With PBEsol on HSE06 geometries, we obtain for platinum at the aluminum position in corundum (alumina) (charge -2, spin 1/2, about C1 symmetry, nucleus: O with 4 Al at 1.86 to 1.99 Å, 2.82 Å from the atom with the most spin) (remark: this charge is never the stable one) a ¹⁷O Fermi contact term of -5.69 MHz, an electron–nuclear dipolar coupling constant T for ¹⁷O (A∥ = A_iso + 2T) of -1.64 MHz, an eQV_zz/h at the ¹⁷O nucleus of 2.32 MHz and a net spin within the atom's Voronoi cell of 0.009 electrons.
Calculations on aluminum at the nitrogen position in tantalum nitride (space group P-62m, hexagonal) with PBEsol on r2SCAN geometries (remark: not checked against measurements; may not be converged with the cell's size) yield an E_sol(Al) vs. bulk Al and N2 of 9.01 eV.
Calculations on the metal atom (of those within 4 Å) whose 1s level changes most at an O vacancy (charge +2) in indium zinc oxide (amorphous, 1 In per 2 Zn) with DFT (r2SCAN) (remark: such values missed their lab check; a learned potential made the glass; some sites include a lasting rearrangement of the glass) yield a mean abs(C_Q) of ⁶⁷Zn for 22 sites with Zn as that atom of 44.8 MHz, a smallest magnitude of C_Q = e²qQ/h for ⁶⁷Zn among 22 sites where the species is Zn of 11.9 MHz, a maximum magnitude of the ⁶⁷Zn quadrupolar coupling constant C_Q over 22 sites where that atom is Zn of 55.5 MHz, a standard deviation (1σ) of the magnitude of the ⁶⁷Zn quadrupolar coupling constant C_Q over 22 Zn sites of 12.4 MHz, a mean magnitude of the nuclear quadrupole coupling constant C_Q of ⁶⁷Zn over the 15 sites bonded to 3 O of 51.1 MHz and a mean magnitude of the nuclear quadrupole coupling constant C_Q of ⁶⁷Zn over the 7 sites bonded to 4 O of 31.5 MHz.
Calculations on silicon at the aluminum position complexed with tellurium at the arsenic position in zinc-blende aluminum arsenide (charge state 0) with DFT (r2SCAN) (remark: such values missed their lab check; one k-point can split like atoms by about 0.3 eV) yield an initial-state As 3d core-level shift (CLS) in binding energy vs. pristine bulk, mean over 3 atoms 2.6 Å from the defect centre of 0.16 eV, an initial-state As 3d core-level shift (CLS) in binding energy vs. pristine bulk, mean over 3 atoms 5.0 Å from the defect centre of -0.08 eV and an initial-state As 3d core-level shift ΔEB with respect to the perfect crystal for the atom at 6.4 Å from the defect centre of -0.11 eV.
Calculations on B1-phase AlN with Be occupying 8.33% and Hf occupying 8.33% of cation sites (fully relaxed, single Al40Be4Hf4N48 SQS) with r2SCAN+rVV10 yield an effective CN of N of 5.6 and an average length of bonds to N of 2.018 Å.
With DFT (r2SCAN), we obtain for the (111) surface of BeCu (space group Pm-3m, cubic) (Cu atom 1.26 Å below the topmost atom on the Cu-terminated side of a relaxed 15.4 Å thick (1×1) slab, other side Be-terminated, cleaved between planes 0.77 Å apart) a vertical shift from the bulk lattice site (positive towards the vacuum) of 0.09 Å, a lateral atomic relaxation from the bulk-truncated position of 0.00 Å, a partial charge from Bader analysis of -1.14 e and a shortest Cu-Be interatomic distance of 2.263 Å.
Calculations on the reaction Al* + 3 F* + 3 Ga(NMe2)3(g) → Al vacancy + Al(NMe2)3(g) + 3 GaF(NMe2)2(g) at a top Al atom (originally bonded to 6 F) on sixfold-coordinated site on the α-AlF3 (01-12) surface (1.92 nm² surface cell) with HSE06-D3(BJ)//r2SCAN+rVV10 (remark: r2SCAN+rVV10 missed its lab check on which materials etch) yield an overall reaction energy per removed atom of 6.23 eV.
With r2SCAN ΔSCF on r2SCAN+rVV10 geometries, we obtain for a Zr atom (in Cl2Zr; bonded to 2 Cl, and to 2 O of the surface) of the adsorbed product of the step O-H* + O-ZrCl3* → (O)2ZrCl2* + HCl (earlier: ZrCl4 binds at O-H and loses Cl as HCl) on (101) surface of α-cristobalite SiO2 with a single-silanol density of 4.9 nm⁻² (coverage = 0.61/nm2) (remark: not checked against measurements; the product may have lower forms; less sure for a transition metal in a compound) a ΔEB(Zr 3d5/2) relative to Zr bound to 4 Cl in ZrCl4(g) of -0.84 eV, an initial-state Zr 3d5/2 chemical shift referenced to Zr bonded to 4 Cl atoms in the free ZrCl4 molecule of -0.40 eV and a Zr 3d5/2 final-state shift (screening part only) vs. Zr bonded to 4 Cl in ZrCl4(g) of -0.44 eV.
Calculations on H3PO4 attack on a GeCl(OH)2-OGeH3 cluster representing GeO2 with Ge–O bond rupture in aqueous medium (explicit solvation by 3 further H2O, 1 mol dm⁻³ etchant, by an associative mechanism) with ωB97M-V/C-PCM//B3LYP-D4 (remark: this method missed its lab check) yield an activation free energy at 25 °C (largest rise from the reactants or any earlier minimum) of 38.1 kJ/mol and a log10 of the reaction rate per bond in 1/s from the Eyring equation at 25 °C with 1 M etchant of 6.1.
With rev-vdW-DF2, we obtain for Zr on Se's site in free-standing monolayer 2H-WSe2 (remark: not checked against measurements) a neutral defect formation energy, μ_Zr from hcp Zr, μ_Se from solid Se of 2.48 eV.
Calculations on a single Cl-for-O substitution in an amorphous InGaZnO4 model obtained by cooling at 3 K ps⁻¹ (site-averaged) with r2SCAN + transition-state theory (remark: a learned potential made the glass; not checked against measurements; a lower hop is often missed; one hop doesn't show how mobile it is) yield a log10 of the Cl jump frequency per second via the lowest-barrier path, q = +1, at 100 °C of -15.2, a log10 of the Cl jump frequency per second via the lowest-barrier path, q = +1, at 250 °C of -7.0 and a log10 of the Cl jump frequency per second via the lowest-barrier path, q = +1, at 400 °C of -2.5.
Calculations on CH3CHI adsorbed on Ru(0001) precovered with 0.6 cymene per nm² (1.59 nm² cell, cymene: p-cymene) with rev-vdW-DF2 yield a shortest H–Ru bond length between adsorbate and surface of 1.96 Å, a shortest I–Ru bond length between adsorbate and surface of 2.73 Å, a longest carbon-hydrogen bond length in the adsorbate of 1.22 Å, an internal C-C bond length of the adsorbate of 1.44 Å and a C–I bond length in the adsorbate of 2.15 Å.